First-principles data

rev-vdW-DF2 predicts that AlB2N3 in P3m1 (remark: doubtful: the average over energy may be far from the value at the Fermi level itself, and can even change the other way) has a density of states N(E) averaged over approximately EF ± 0.4 eV of 0.198 states/eV per atom. DFT (PBEsol) predicts that Al4 As3 Bi1 in P3m1, trigonal (remark: doubtful) has a modulus of rigidity (Hill average) of 19.98 GPa, an E_VRH of 54.12 GPa, a C11 of 88.35 GPa, a C12 of 64.52 GPa, a C13 of 32.30 GPa and a C33 of 123.2 GPa. HSE06@PBE predicts that Zn2SeTe in P-4m2 (+2% uniaxial strain along [110], other dimensions held) has a calculated min. direct gap of 1.600 eV. Experiment gives unstrained ZnSe0.5Te0.5 (alloy, F-43m) a band gap of 2.3 eV. PBE+D3(BJ) predicts that Hf1 Se4 Ta1 in P-6m2, hexagonal has a C33 of 55.82 GPa, a C44 of 18.82 GPa and a Poisson's ratio (Voigt–Reuss–Hill average) of 0.218.